Ta2Nb2C3 in C2/m / the Boltzmann equation for a metal (r²SCAN, scaled by Ziman's formula, with PBEsol's spin-orbit correction) / phonon-limited resistivity at 77 K from the Ziman formula (r2SCAN, including any spin-orbit correction) 2.73 uOhm cm
C4 Hf1 Ta3 in R-3m, No. 166, spin-orbit: if heavy / the Boltzmann equation for a metal (r²SCAN, scaled by Ziman's formula, with PBEsol's spin-orbit correction) / phonon-limited resistivity at 77 K from the Ziman formula (r2SCAN, including any spin-orbit correction) 4.12 uOhm cm
B1 Nb2 Sn1 in P6_3/mmc, No. 194 / the Boltzmann equation for a metal (r²SCAN, scaled by Ziman's formula, with PBEsol's spin-orbit correction) / phonon-limited resistivity at 77 K from the Ziman formula (r2SCAN, including any spin-orbit correction) 2.96 uOhm cm
Sc4BiS2 in Cmcm / the Boltzmann equation for a metal (r²SCAN, scaled by Ziman's formula, with PBEsol's spin-orbit correction) / phonon-limited resistivity at 77 K from the Ziman formula (r2SCAN, including any spin-orbit correction) 12.07 uOhm cm
Hf2Ti3C4 in C2/m / the Boltzmann equation for a metal (r²SCAN, scaled by Ziman's formula, with PBEsol's spin-orbit correction) / phonon-limited resistivity at 77 K from the Ziman formula (r2SCAN, including any spin-orbit correction) 1.21 uOhm cm
Mg1 Pd2 Sn2 in P-3m1, No. 164, spin-orbit: if heavy / the Boltzmann equation for a metal (r²SCAN, scaled by Ziman's formula, with PBEsol's spin-orbit correction) / phonon-limited resistivity at 77 K from the Ziman formula (r2SCAN, including any spin-orbit correction) 2.00 uOhm cm
W2AlB2 in Cmmm, spin-orbit: if heavy / the Boltzmann equation for a metal (r²SCAN, scaled by Ziman's formula, with PBEsol's spin-orbit correction) / phonon-limited resistivity at 77 K from the Ziman formula (r2SCAN, including any spin-orbit correction) 1.45 uOhm cm
Si2 Th3 in P4/mbm, No. 127 / the Boltzmann equation for a metal (r²SCAN, scaled by Ziman's formula, with PBEsol's spin-orbit correction) / phonon-limited resistivity at 77 K from the Ziman formula (r2SCAN, including any spin-orbit correction) 13.04 uOhm cm
C2 Hf1 Nb1 in R-3m, No. 166 / the Boltzmann equation for a metal (r²SCAN, scaled by Ziman's formula, with PBEsol's spin-orbit correction) / phonon-limited resistivity at 77 K from the Ziman formula (r2SCAN, including any spin-orbit correction) 2.25 uOhm cm
Zr2GeTe in P63/mmc, spin-orbit: if heavy / the Boltzmann equation for a metal (r²SCAN, scaled by Ziman's formula, with PBEsol's spin-orbit correction) / phonon-limited resistivity at 77 K from the Ziman formula (r2SCAN, including any spin-orbit correction) 4.98 uOhm cm
LiSn4Se5 in I4/m / the Boltzmann equation for a metal (r²SCAN, scaled by Ziman's formula, with PBEsol's spin-orbit correction) / phonon-limited resistivity at 77 K from the Ziman formula (r2SCAN, including any spin-orbit correction) 23.90 uOhm cm
Hf2InP in P63/mmc / the Boltzmann equation for a metal (r²SCAN, scaled by Ziman's formula, with PBEsol's spin-orbit correction) / phonon-limited resistivity at 77 K from the Ziman formula (r2SCAN, including any spin-orbit correction) 6.12 uOhm cm